Formula	Symmetry	System	Functional	γ_surf [J m-2]
SrZrTeO₆(112̄2) slab	P312	-	r2SCAN+rVV10	1.13
LaY	P-6m2	(10-12) surface	PBE	0.86